{"compound": "Hf2RhZn", "space_group": "P4/mmm", "method": "r2SCAN", "cell length a [angstrom]": 3.298, "unit cell dimension c [angstrom]": 6.422, "calculated density [g/cm3]": 12.48, "average nearest-neighbor distance [angstrom]": 2.823}
{"compound": "TlGeSbI6", "space_group": "P312", "method": "r2SCAN", "cell length a [angstrom]": 7.710, "unit cell dimension c [angstrom]": 7.648, "calculated density [g/cm3]": 4.893, "average nearest-neighbor distance [angstrom]": 3.069}
{"compound": "TiSn2S4Se2", "space_group": "P-3m1", "method": "rVV10", "cell length a [angstrom]": 3.713, "unit cell dimension c [angstrom]": 17.71, "calculated density [g/cm3]": 4.487, "average nearest-neighbor distance [angstrom]": 2.605}
{"compound": "YSc5N6", "space_group": "P-3m1", "method": "r2SCAN", "cell length a [angstrom]": 3.229, "unit cell dimension c [angstrom]": 15.82, "calculated density [g/cm3]": 4.622, "average nearest-neighbor distance [angstrom]": 2.276}